Computed values

Crystal	Symmetry	Method	Net magnetic moment [μB/atom]
Cd6Si2As5Cl5	#5	r²SCAN+rVV10	0.00
Ta2Te3	P63/mmc	r²SCAN+rVV10	0.00